First-principles data

Q: What does PBEsol give for the (010) surface of HfZrO4 in Pc (5.0 Å film)?
A: The mean distance to the nearest neighbour is 1.997 Å, the distance between the film's outermost nuclei is 4.196 Å and the shortest distance between two atoms is 1.938 Å.

Task: estimate the PBEsol result for a (101̄0) thin film of LiCl (ca. 14 Å thick).
Answer: theoretical band gap 5.7 eV

Q: What does r2SCAN give for a neutral nickel monovacancy (VNi) (site 1 of 2) in Ni₃CoSi₈ in No. 12 (36-atom simulation cell)?
A: The density of states within about 0.4 eV of the Fermi level is 0.217 states/eV per atom.

Q: What does optB88-vdW give for D019 Ni₃Zr?
A: The density of states within about 0.4 eV of the Fermi level is 0.358 states/eV per atom.

Q: What does PBE give for an indium dopant on a rhenium site (InRe) in ReSTe in No. 119 (1 out of 8)?
A: The lattice constant c is 10.47 Å, the mean distance from the doped site to its 3 nearest neighbours is 2.651 Å and the change in volume per atom is 6.941 %.

Task: estimate the LDA result for a tellurium dopant on an arsenic site (TeAs) (site 4 of 4) in GaIn₃As₄ in No. 160 (1 out of 16) (remark: doubtful: it includes the strain energy of another functional's geometry).
Answer: substitution energy 0.3 eV

Task: estimate the rev-vdW-DF2 result for a (111)-oriented surface of L12 Pd₃Lu (slab thickness = 6.9 Å) (remark: doubtful: it includes the strain energy of another functional's geometry).
Answer: surface energy 1.7 J/m2

Task: estimate the LAK result for a (010)-oriented surface of Zn₂MgO₃ in No. 44 (slab thickness = 19.4 Å) (remark: doubtful: it includes the strain energy of another functional's geometry).
Answer: surface energy 1.2 J/m2